Crystal	Symmetry	Case	Functional	Remark	Result
TiSn$_{2}$Te$_{5}$Se	Cm	-	rev-vdW-DF2	-	density of states within about 0.4 eV of the Fermi level 0.697 states/eV per atom; energy of mixing from Sn2TiSe6 and Sn2TiTe6 in the P-31m structure -4.034 meV/atom
BiPd$_{6}$Zr	P4/mmm	Cd dopant on a Bi site (CdBi), 1 in 4	HSE06	-	density of states within about 0.4 eV of the Fermi level 0.236 states/eV per atom
Rh$_{3}$Ir$_{3}$Sc$_{2}$B$_{4}$	P2/m	Au dopant on a Rh site (AuRh) (site 1 of 3), 1 in 6	PBEsol	-	density of states within about 0.4 eV of the Fermi level 0.401 states/eV per atom
In$_{6}$N$_{2}$P$_{3}$Sb	Pm	S dopant on a P site (SP) (site 2 of 3), 1 in 6	PBEsol	-	density of states within about 0.4 eV of the Fermi level 0.181 states/eV per atom
Hf2Zn3In	Fmmm	neutral Zn vacancy (next to 6 Hf, 3 In and 2 Zn), 36-atom cell	r2SCAN+rVV10+SOC	-	density of states within about 0.4 eV of the Fermi level 0.485 states/eV per atom
In$_{2}$AgNiPd	P3m1	Zn dopant on a Pd site (ZnPd) (next to 6 Ag, 2 In and 3 Ni), 1 in 6	r2SCAN	-	density of states within about 0.4 eV of the Fermi level 0.456 states/eV per atom
V2Ir3Al	P4/mmm	-	rVV10	-	density of states within about 0.4 eV of the Fermi level 0.780 states/eV per atom
La$_{4}$Te$_{2}$SeS	P2/m	I dopant on a Se site (ISe), 1 in 4	HISS	doubtful: the average over energy may be far from the value at the Fermi level itself, and can even change the other way	density of states within about 0.4 eV of the Fermi level 0.393 states/eV per atom
Tl$_{3}$Sr$_{5}$	Fmmm	neutral Sr-site vacancy (VSr) (site 1 of 3), 32-atom cell	PBEsol	-	density of states within about 0.4 eV of the Fermi level 1.117 states/eV per atom
Ga$_{3}$Ir$_{4}$ScLa$_{2}$	C222	Ag dopant on an Ir site (AgIr) (site 3 of 3), 1 in 12	rev-vdW-DF2	-	density of states within about 0.4 eV of the Fermi level 0.565 states/eV per atom
PtCu3	Pm-3m	Pb substituting for Pt, 1 in 8	r2SCAN	-	density of states within about 0.4 eV of the Fermi level 0.291 states/eV per atom
PuRh3	Pm-3m	-	LDA	-	density of states within about 0.4 eV of the Fermi level 3.436 states/eV per atom